Simulation summary

Q: What does r2SCAN give for CdBeSe<sub>2</sub> (cadmium beryllium selenide) [No. 33]?
A: The ρ<sub>calc</sub> is 5.22 g/cm^3, the E<sub>hull</sub> (compound itself excluded from the hull) is 25 meV per atom and the crystal binding energy relative to isolated atoms is 3.31 eV atom⁻¹.

Q: What does r2SCAN give for the Ti-Ta compound Ti<sub>3</sub>Ta [No. 44]?
A: The ρ<sub>calc</sub> is 7.67 g/cm^3, the E<sub>hull</sub> (compound itself excluded from the hull) is 77 meV per atom, the crystal binding energy relative to isolated atoms is 5.43 eV atom⁻¹ and the density of states at the Fermi energy is 1.05 per eV per atom.

Task: estimate the r²SCAN+rVV10 result for Y<sub>3</sub>NiGe<sub>2</sub> (yttrium nickel germanide) [No. 62].
Answer: ρ<sub>calc</sub> 5.90 g/cm^3, E<sub>hull</sub> (compound itself excluded from the hull) -19 meV per atom, crystal binding energy relative to isolated atoms 5.24 eV atom⁻¹ and density of states at the Fermi energy 0.40 per eV per atom

Task: estimate the r²SCAN+rVV10 result for Ga<sub>2</sub>BiAs (gallium bismuth arsenide) [No. 115].
Answer: ρ<sub>calc</sub> 6.57 g/cm^3, E<sub>hull</sub> (compound itself excluded from the hull) 68 meV per atom, crystal binding energy relative to isolated atoms 3.07 eV atom⁻¹ and density of states at the Fermi energy 0.01 per eV per atom

Task: estimate the r2SCAN result for the Co-Pt compound Co<sub>3</sub>Pt<sub>7</sub> [No. 12].
Answer: ρ<sub>calc</sub> 17.98 g/cm^3, E<sub>hull</sub> (compound itself excluded from the hull) 24 meV per atom, crystal binding energy relative to isolated atoms 5.52 eV atom⁻¹ and density of states at the Fermi energy 0.84 per eV per atom

Task: estimate the r²SCAN+rVV10 result for In<sub>4</sub>SnTe<sub>7</sub> (indium tin telluride) [No. 31].
Answer: ρ<sub>calc</sub> 5.40 g/cm^3, E<sub>hull</sub> (compound itself excluded from the hull) 37 meV per atom and crystal binding energy relative to isolated atoms 2.99 eV atom⁻¹

Q: What does r²SCAN+U+rVV10 give for PbMn<sub>2</sub>Cl<sub>6</sub> (lead manganese chloride) [No. 162]?
A: The ρ<sub>calc</sub> is 3.85 g/cm^3 and the E<sub>hull</sub> (compound itself excluded from the hull) is 18 meV per atom.

Task: estimate the r2SCAN result for Y<sub>5</sub>CuTe<sub>4</sub> (yttrium copper telluride) [No. 87].
Answer: ρ<sub>calc</sub> 5.94 g/cm^3, E<sub>hull</sub> (compound itself excluded from the hull) 35 meV per atom, crystal binding energy relative to isolated atoms 4.65 eV atom⁻¹ and density of states at the Fermi energy 0.32 per eV per atom

Task: estimate the r²SCAN+rVV10 result for KAuSe [Cmcm].
Answer: ρ<sub>calc</sub> 6.11 g/cm^3, E<sub>hull</sub> (compound itself excluded from the hull) -23 meV per atom and crystal binding energy relative to isolated atoms 3.28 eV atom⁻¹

Task: estimate the PBEsol result for Y6In2O [Fm-3m].
Answer: ρ<sub>calc</sub> 5.92 g/cm^3, E<sub>hull</sub> (compound itself excluded from the hull) 39 meV per atom and density of states at the Fermi energy 0.70 per eV per atom

Task: estimate the r²SCAN+U result for Li<sub>2</sub>CuW<sub>2</sub>O<sub>8</sub> (lithium copper tungsten oxide) [No. 2].
Answer: ρ<sub>calc</sub> 6.85 g/cm^3 and E<sub>hull</sub> (compound itself excluded from the hull) -12 meV per atom

Q: What does r2SCAN give for NaScTe<sub>2</sub> (sodium scandium telluride) [No. 166]?
A: The ρ<sub>calc</sub> is 4.64 g/cm^3, the E<sub>hull</sub> (compound itself excluded from the hull) is -91 meV per atom and the crystal binding energy relative to isolated atoms is 3.82 eV atom⁻¹.

Task: estimate the optB86b-vdW result for Nb<sub>3</sub>S<sub>2</sub> (niobium sulfide) [No. 139].
Answer: ρ<sub>calc</sub> 6.65 g/cm^3, E<sub>hull</sub> (compound itself excluded from the hull) 74 meV per atom and density of states at the Fermi energy 0.42 per eV per atom

Task: estimate the PBEsol result for Nb<sub>4</sub>CoSi (niobium cobalt silicide) [No. 124].
Answer: ρ<sub>calc</sub> 8.14 g/cm^3, E<sub>hull</sub> (compound itself excluded from the hull) 28 meV per atom and density of states at the Fermi energy 0.95 per eV per atom

Task: estimate the optB86b-vdW result for NbTe3 [Cmcm].
Answer: ρ<sub>calc</sub> 7.49 g/cm^3, E<sub>hull</sub> (compound itself excluded from the hull) 2 meV per atom and density of states at the Fermi energy 0.48 per eV per atom

Task: estimate the r²SCAN+D4 result for zircon-type lutetium vanadate.
Answer: ρ<sub>calc</sub> 6.34 g/cm^3 and E<sub>hull</sub> (compound itself excluded from the hull) -195 meV per atom
Experiment gives LuVO4 (I41/amd) a density of 6.266 g/cm³ (zircon-type, single crystal, 296 K, X-ray density, single-crystal X-ray diffraction).

Task: estimate the r2SCAN result for the Ta-Mo-Fe compound Ta<sub>5</sub>Mo<sub>4</sub>Fe [No. 166].
Answer: ρ<sub>calc</sub> 13.78 g/cm^3, E<sub>hull</sub> (compound itself excluded from the hull) 34 meV per atom, crystal binding energy relative to isolated atoms 6.84 eV atom⁻¹ and density of states at the Fermi energy 0.55 per eV per atom

Q: What does r2SCAN give for the Ti-Cu-In compound TiCuIn [No. 194]?
A: The ρ<sub>calc</sub> is 7.51 g/cm^3, the E<sub>hull</sub> (compound itself excluded from the hull) is 58 meV per atom, the crystal binding energy relative to isolated atoms is 3.81 eV atom⁻¹ and the density of states at the Fermi energy is 0.71 per eV per atom.

Q: What does r2SCAN give for antifluorite dimagnesium silicide?
A: The ρ<sub>calc</sub> is 2.00 g/cm^3, the E<sub>hull</sub> (compound itself excluded from the hull) is -85 meV per atom and the crystal binding energy relative to isolated atoms is 2.90 eV atom⁻¹.
As measured, Mg2Si (Fm-3m) has a density of 1.94 g/cm³ (cubic, 298 K).

Task: estimate the r²SCANh result for DyO(NO<sub>3</sub>) [No. 54].
Answer: ρ<sub>calc</sub> 5.72 g/cm^3 and E<sub>hull</sub> (compound itself excluded from the hull) -18 meV per atom

Q: What does r2SCAN give for HoMgIn [P-62m]?
A: The ρ<sub>calc</sub> is 6.75 g/cm^3, the E<sub>hull</sub> (compound itself excluded from the hull) is -96 meV per atom and the density of states at the Fermi energy is 0.13 per eV per atom.

Q: What does r2SCAN give for Sr<sub>2</sub>CuGaO<sub>3</sub>S [No. 129]?
A: The ρ<sub>calc</sub> is 5.50 g/cm^3, the E<sub>hull</sub> (compound itself excluded from the hull) is 15 meV per atom and the crystal binding energy relative to isolated atoms is 4.94 eV atom⁻¹.

Q: What does r²SCAN+rVV10 give for ilmenite-type magnesium metastannate [No. 148]?
A: The ρ<sub>calc</sub> is 5.67 g/cm^3, the E<sub>hull</sub> (compound itself excluded from the hull) is 5 meV per atom and the crystal binding energy relative to isolated atoms is 5.14 eV atom⁻¹.

Q: What does vdW-DF-cx give for hexagonal ditungsten trinitride?
A: The ρ<sub>calc</sub> is 12.20 g/cm^3, the E<sub>hull</sub> (compound itself excluded from the hull) is 355 meV per atom and the density of states at the Fermi energy is 0.40 per eV per atom.

Task: estimate the HSE06 result for ZrTe<sub>4</sub> (zirconium telluride) [No. 124].
Answer: ρ<sub>calc</sub> 6.28 g/cm^3 and E<sub>hull</sub> (compound itself excluded from the hull) 25 meV per atom

Q: What does r2SCAN give for the Ag-Au compound Ag<sub>3</sub>Au<sub>2</sub> [No. 2]?
A: The ρ<sub>calc</sub> is 13.73 g/cm^3, the E<sub>hull</sub> (compound itself excluded from the hull) is 1 meV per atom, the crystal binding energy relative to isolated atoms is 3.16 eV atom⁻¹ and the density of states at the Fermi energy is 0.25 per eV per atom.

Q: What does r²SCAN+rVV10 give for Ag<sub>2</sub>CuAsSe<sub>4</sub> [No. 82]?
A: The ρ<sub>calc</sub> is 5.81 g/cm^3, the E<sub>hull</sub> (compound itself excluded from the hull) is 34 meV per atom, the crystal binding energy relative to isolated atoms is 3.14 eV atom⁻¹ and the density of states at the Fermi energy is 0.01 per eV per atom.

Q: What does r2SCAN give for the Hf-Tc-In compound Hf<sub>3</sub>Tc<sub>2</sub>In [No. 123]?
A: The ρ<sub>calc</sub> is 12.49 g/cm^3, the E<sub>hull</sub> (compound itself excluded from the hull) is -26 meV per atom, the crystal binding energy relative to isolated atoms is 6.17 eV atom⁻¹ and the density of states at the Fermi energy is 0.45 per eV per atom.

Q: What does r²SCAN+rVV10 give for ordered Sr<sub>0.5</sub>Ca<sub>0.5</sub>Cl<sub>2</sub> [No. 88]?
A: The ρ<sub>calc</sub> is 2.83 g/cm^3, the E<sub>hull</sub> (compound itself excluded from the hull) is 31 meV per atom and the crystal binding energy relative to isolated atoms is 4.41 eV atom⁻¹.

Q: What does r2SCAN give for Ag3Sb [Pmmn]?
A: The ρ<sub>calc</sub> is 9.50 g/cm^3, the E<sub>hull</sub> (compound itself excluded from the hull) is 44 meV per atom, the crystal binding energy relative to isolated atoms is 2.74 eV atom⁻¹ and the density of states at the Fermi energy is 0.20 per eV per atom.
Experiment gives Ag3Sb (dyscrasite) a density of 9.74 g/cm³ (given as specific gravity).

Q: What does r²SCAN+rVV10 give for ordered Mg<sub>0.25</sub>Zn<sub>0.75</sub>Se [No. 121]?
A: The ρ<sub>calc</sub> is 4.78 g/cm^3, the E<sub>hull</sub> (compound itself excluded from the hull) is 17 meV per atom and the crystal binding energy relative to isolated atoms is 3.18 eV atom⁻¹.

Task: estimate the r2SCAN result for the Na-Au-Al compound Na<sub>4</sub>Au<sub>3</sub>Al [No. 140].
Answer: ρ<sub>calc</sub> 6.75 g/cm^3, E<sub>hull</sub> (compound itself excluded from the hull) 8 meV per atom, crystal binding energy relative to isolated atoms 2.62 eV atom⁻¹ and density of states at the Fermi energy 0.27 per eV per atom